r2SCAN+rVV10 predicts that chlorotrimethylsilane adsorbed on amorphous HfO2 with 6.7 OH per nm² (1.19 nm² cell) (remark: one patch of a glass that a learned potential made) has a minimum interatomic distance between Cl of the adsorbed molecule and Hf of the substrate surface of 3.07 Å and an adsorbate net charge from Bader analysis of 0.02 e.